Computed values

monoclinic ZnHg₂Be (space group P2₁) was studied in PBEsol, where its shortest Be–X distance (X in the first shell) equals 2.361 Å and its longest center-to-vertex distance in the Be coordination polyhedron equals 2.557 Å.
monoclinic ZnBe₅O₆ (space group Cm) was studied in PBE, where its shortest Be–X distance (X in the first shell) equals 1.587 Å and its longest center-to-vertex distance in the Be coordination polyhedron equals 1.728 Å.